DFT results

a shorted capacitor of tetragonal (P4mm) PbTiO3 (001) between SrO-ended SrRuO3(001) electrodes, 17 cation planes thick, ending in TiO2, cubic perovskite SrRuO3 strained to fit the film, abrupt single-domain model, with Nb in place of all the outermost cations at its top interface, polarized away from the top interface, planes counted from the interface that the polarization points away from / r2SCAN+rVV10 (remark: not checked against measurements) / out-of-plane polar offset Δz(cation–anion) at cation plane 1: 0.15 Å / out-of-plane polar offset Δz(cation–anion) at cation plane 2: 0.45 Å / out-of-plane polar offset Δz(cation–anion) at cation plane 3: 0.30 Å / out-of-plane polar offset Δz(cation–anion) at cation plane 4: 0.42 Å / out-of-plane polar offset Δz(cation–anion) at cation plane 5: 0.31 Å / out-of-plane polar offset Δz(cation–anion) at cation plane 6: 0.42 Å